DFT results

## a-HfO2 with a surface OH coverage of 6.7 per nm², reaction O-H* + GaMe3 → O-GaMe2* + CH4 (GaMe3 = trimethylgallium) at a full inhibitor layer of aniline (bound by aniline + OH* → C6H6N* + H2O; 4.2 per nm²), less one molecule per cell,, cell footprint 1.19 nm², gas pressure set to 10 Pa
transition-state theory on r2SCAN+rVV10 results
remark: not checked against measurements; one patch of a glass that a learned potential made; with estimated vibrations
E_a(from adsorbed state, 250 °C) in the Arrhenius rate law: 0.35 eV
log10 of the frequency factor for reaction of the adsorbed molecule in s⁻¹ at 250 °C: 8.6
log10 of the rate constant from the adsorbed state in s⁻¹ at 250 °C: 5.3
log10 of the back-reaction rate constant in s⁻¹ at 250 °C: -7.1
Arrhenius activation energy for product desorption into the gas phase at 250 °C: 0.06 eV
base-10 logarithm of the Arrhenius A factor for release of the gaseous product from the surface, in s⁻¹, at 250 °C: 12.6